Computed values

| compound | symmetry | case | method | remark | hole mass (harmonic mean over directions) [m_e] |
|---|---|---|---|---|---|
| SnSi2Ge3 | Cc | +0.75% biaxial strain in the (001) plane | PBE | doubtful: the gap is so narrow that the bands may be inverted | 0.053 |
| PbGeSiN4 | I2_12_12_1 | - | PBEsol | doubtful | 2.321 |
| Na3HF2 | C2/m | +0.8% uniaxial strain along [100] | PBE | doubtful | 3.164 |
| ordered Mg0.75Zn0.25O | Imm2 | -1% uniaxial strain along [100] | rSCAN | - | 2.018 |
| Ag2PdBr4 | P4/mmm | on the lattice of K2PdBr4 | RPBE | - | 3.337 |
| Ca2NiMoO6 | Fm-3m | - | PBEsol | doubtful | 0.649 |
| CdHg2Zn2S5 | Imm2 | +0.75% biaxial strain in the (010) plane | mBJ | - | 0.536 |
| HfGeTi2S8 | Pmm2 | - | r²SCAN+rVV10 | - | 0.414 |